First-principles data

| Crystal | Space group | System | Theory | Result |
|---|---|---|---|---|
| HfTi4N5 | Immm | - | DFT-PBEsol | density of states within about 0.2 eV of the Fermi level 0.415 states/eV per atom |
| trigonal CaFCl | P3m1 | free-standing 2D crystal, 1-layer slab | DFT (LDA) | hole mass (harmonic mean over directions) 1.361 m_e |